Simulation summary

At the r²SCAN+rVV10 level, Pnnm PtO2(110) on F-43m ThNiSn(100) shows a separation work of 4.25 J/m2, a minimum interfacial distance of 1.96 Å and an interfacial dipole of 3.15 eV.
At the r²SCAN+rVV10 level, SrAs2O6 (#162) shows a bulk modulus of 130 GPa.